Computed values

1. rhombohedral MnTiTa13W13O77 (R3): r2SCAN+rVV10 formation energy -2.60 eV atom⁻¹
2. hexagonal Ca2TeSe (P6_3/mmc): r2SCAN+rVV10 B0 47 GPa
3. trigonal PbHg2Sc3Hf3N5 (P3m1): PBEsol magnetic moment 0.00 μB per atom
4. triclinic Ag32OsO2(N2SO2)7N2 (P1): r2SCANh calculated Eg 1.40 eV
5. Mo5ReSbTe7 (P1): r2SCAN density ρ 7.64 g cm⁻³, formation energy with respect to competing phases 40 meV/atom, cohesive energy per atom 4.09 eV atom⁻¹, electronic DOS g(EF) 0.18 per eV per atom
6. tetragonal Ba2Ta2O7 (I4/mmm): HSE06 calculated Eg^dir 3.95 eV
7. orthorhombic Pr2ThS5 (Pnma): r2SCAN+rVV10 mean atomic volume 23.7 Å³ per atom
8. SrLa7GaAl7O24 (R3), (11-23) surface: r2SCAN surface energy γ 1.58 J/m2